Simulation summary

compound & case & functional & remark & lowest principal static permittivity & middle principal static permittivity & highest principal static permittivity \\
\hline
perovskite-type BaTiO$_3$ in which lanthanum replaces 4 of the barium atoms and gallium replaces 4 of the titanium atoms in 8 formula units & one special quasirandom structure, stress-free, SG Cc, pseudocubic axes a ≤ b ≤ c, single domain, 0 K, clamped & DFT-PBEsol & the same calculation in r2SCAN+rVV10 missed its lab check; the cell is polar, so this may be a frozen ferroelectric's response & 58.4 & 80.0 & 91.0 \\